DFT results

formula	space group	system	functional	result
rhombohedral CdIn4P4Se	R3m	-	HSE06	calculated direct band gap 1.25 eV; calculated energy gap including spin-orbit interaction 1.21 eV
Y5TeSe4	R-3m	-	r2SCAN+rVV10	modulus of rigidity 35 GPa; Young modulus 91 GPa
Sn(SCN)F	Pnma	-	HSE06+D3	ΔE_f -0.57 eV atom⁻¹
tetragonal Th5GeSe4(001) surface	I4/m	-	RPBE	E_ad of H using RPBE -0.14 eV; RPBE E_ad(NH2) -0.94 eV; RPBE adsorption energy of H relative to that of NH2 0.80 eV
monoclinic PbMg16Ti7O32	C2	-	r2SCANh	magnetic moment per atom 0.00 μ_B/atom
trigonal Mg4O3(OH)2	P-3m1	-	r2SCAN+rVV10	cell volume per atom 8.5 Å3/atom
tetragonal LiAgO	I4/mmm	-	r2SCAN+rVV10	cell volume per atom 13.0 Å3/atom
rhombohedral PbMg7Ge8O24	R3	non-spin-polarized	r2SCAN+U	density ρ 5.49 g/cm³
orthorhombic RaGd2O4	Pnma	-	r2SCAN	ΔE_f -3.40 eV atom⁻¹
orthorhombic Co47NiGa16	Fmm2	-	r2SCAN	ΔE_f -0.02 eV atom⁻¹
orthorhombic Ca3Pd2Zn9	Immm	-	r2SCAN	density ρ 6.09 g/cm³; decomposition energy (negative if stable) 20 meV per atom; cohesive energy 2.38 eV atom⁻¹; density of states at the Fermi energy 0.40 per eV per atom
orthorhombic Zr3C2(012) surface	Fddd	-	r2SCAN	E_surf 2.17 J/m2